DFT results

HSE06 run on an N dangling bond (backed by two Si) near the interface of Si3N4 on the polar faces of GaN, 5.5 Å into the amorphous Si3N4 from interface 1, the Ga face, (0001), of GaN against Si3N4, total charge 0, reaction: N• + H2 → N-H + H (remark: one path at one site in one model; an end point may not be fully relaxed; more than one step, with one saddle converged; the path dips below its end; not checked against measurements) finished: reverse barrier = 1.16 eV
r2SCAN+rVV10 run on dangling bond on an N atom bonded to three Ga, near the SiO₂–GaN(11̄00) interface, 0.8 Å into the GaN from interface 1, total charge 0, reaction: N• + H2 → N-H + H (remark: one path at one site in one model; the products have a lower arrangement; not checked against measurements) finished: reverse barrier = 0.46 eV, energy of reaction (final minus initial state) = -0.40 eV